Computed values

| crystal | symmetry | case | theory | remark | result |
|---|---|---|---|---|---|
| D019 MoCo₃ | - | cobalt-site zirconium, sublattice concentration 1/18 | r2SCAN | doubtful | DOS within ~0.4 eV of EF 0.819 states/eV per atom; DOS spin polarization near EF -0.41 %; net μ_spin per cell 10.57 μ_B; highest spin moment of any atom 1.215 μ_B |
| trigonal Ti₈C₃P₂N₃ | P3̄m1, No. 164 | phosphorus-site arsenic, with 25% arsenic | r2SCAN+SOC | - | DOS within ~0.4 eV of EF 0.334 states/eV per atom |
| rhombohedral Cr₄BiSe₈ | R3̄m, No. 166 | chromium-site aluminum (site 1 of 2), sublattice concentration 1/8 | PBEsol | - | DOS within ~0.4 eV of EF 0.451 states/eV per atom; DOS spin polarization near EF 81.02 %; net μ_spin per cell 19.14 μ_B; highest spin moment of any atom 2.933 μ_B |
| tetragonal RuPtAl₂ | P4/mmm, No. 123 | neutral aluminum monovacancy, calculated in a cell of 32 atoms | r2SCAN+SOC | - | DOS within ~0.4 eV of EF 0.183 states/eV per atom |
| monoclinic Sc₂SbSe | C2/m, No. 12 | - | LDA | - | DOS within ~0.4 eV of EF 0.469 states/eV per atom |
| hexagonal Hf₃Ti₃CoSb₂ | P6̄2m, No. 189 | - | HSE06 | - | DOS within ~0.4 eV of EF 0.551 states/eV per atom |
| Pt3NiCuAl7 | Amm2 | - | optB88-vdW | - | DOS within ~0.4 eV of EF 0.371 states/eV per atom |
| Pd12CuSb3 | P4/mmm | neutral Sb vacancy (site 1 of 2), 32-atom cell | r2SCAN | - | DOS within ~0.4 eV of EF 0.735 states/eV per atom |
| RhIn2S4 | Imma | P substituting for S (next to 3 In and 1 Rh), 1 in 16 | PBEsol | - | DOS within ~0.4 eV of EF 0.252 states/eV per atom |
| V2CSi | P63/mmc | neutral Si-on-V antisite, 32-atom cell | HSE06 | - | DOS within ~0.4 eV of EF 0.362 states/eV per atom |
| monoclinic TiSn₂TaSe₈ | C2/m, No. 12 | neutral selenium monovacancy (site 1 of 4), calculated in a cell of 24 atoms | HSE06+D3(BJ) | - | DOS within ~0.4 eV of EF 0.266 states/eV per atom |
| tetragonal indium monobismuthide (InBi) | P4/nmm, No. 129 | bismuth-site arsenic, sublattice concentration 1/16 | PBEsol | - | DOS within ~0.4 eV of EF 0.353 states/eV per atom |
| MgLa7 | Fm-3m | neutral Mg vacancy, 32-atom cell | r2SCAN | - | DOS within ~0.4 eV of EF 1.384 states/eV per atom |
| monoclinic Fe₃RuP₄ | C2, No. 5 | - | HSE06 | - | DOS within ~0.4 eV of EF 0.279 states/eV per atom; G_Hill 81.51 GPa; E_Hill 216.4 GPa; highest Γ-point phonon frequency of the simulation cell 512.7 cm-1; ΔH_mix relative to RuP (Immm) and FeP (Immm) 23.69 meV/atom; Poisson's ratio (Hill) 0.327 |
| 6R-TaSe2 | R3m | W substituting for Ta (site 1 of 2), 1 in 8 | r2SCAN+rVV10 | - | DOS within ~0.4 eV of EF 0.574 states/eV per atom |
| trigonal BaSi2 | P-3m1 | - | r2SCAN | - | DOS within ~0.4 eV of EF 0.285 states/eV per atom |